GGA-PBEsol predicts that the (11-20) surface of α-MoB2 [P6/mmm] (9.1 Å film) has a density of states within about 0.2 eV of the Fermi level of 0.468 states/eV per atom.
r²SCAN+rVV10 predicts that orthorhombic ordered Hf0.5Ti0.5Ge [Amm2] has a density of states within about 0.2 eV of the Fermi level of 0.385 states/eV per atom and a mean Fermi velocity of 4.289 10⁵ m/s.
optB86b-vdW gives the (0001) surface of LiHg3 [P63/mmc] (7.1 Å film) a density of states within about 0.2 eV of the Fermi level of 0.399 states/eV per atom.
vdW-DF-C09 predicts that the monoclinic Ni2Cu5 (100) surface [C2/m] (8.2 Å thick film) has a density of states within about 0.2 eV of the Fermi level of 0.673 states/eV per atom.
WC gives the (100) surface of IrNiGeSi [Pmn21] (3.5 Å film) a density of states within about 0.2 eV of the Fermi level of 0.557 states/eV per atom.
PW91 gives the orthorhombic Ni3GeSi2 (001) surface [Pmmn] (14.3 Å thick film) a density of states within about 0.2 eV of the Fermi level of 0.242 states/eV per atom.
LDA predicts that the tetragonal Li4RhH4 (001) surface [I4/m] (6.1 Å thick film) has a density of states within about 0.2 eV of the Fermi level of 0.203 states/eV per atom.
GGA-PBE gives the monoclinic ordered NiGe0.5Si0.5 (001) surface [P21/m] (11.5 Å thick film) (remark: doubtful) a density of states within about 0.2 eV of the Fermi level of 0.450 states/eV per atom.
GGA-PBEsol predicts that a (001)-oriented slab of MnS (thickness ≈ 12 Å, Cd substituted for the outermost Mn) has a density of states within about 0.2 eV of the Fermi level of 0.439 states/eV per atom, a spin polarisation near the Fermi level of 9.19 % and a largest spin moment on one atom of 3.894 μB.
PBE+D3(BJ) predicts that AlB2-type MgB2 has a density of states within about 0.2 eV of the Fermi level of 0.233 states/eV per atom and a mean Fermi velocity of 8.301 10⁵ m/s.
GGA-PBE gives cubic Mg3Lu [Pm-3m] a density of states within about 0.2 eV of the Fermi level of 0.752 states/eV per atom and a mean Fermi velocity of 5.379 10⁵ m/s.
LDA gives a (110) film of ScVSi4 (about 8 Å thick (on the ordered crystal's own axes), with Mg for the outermost Sc) (remark: doubtful: the cells may differ in a second way, such as a distortion that only some of them made, so their differences needn't come from the stated change) a density of states within about 0.2 eV of the Fermi level of 0.622 states/eV per atom.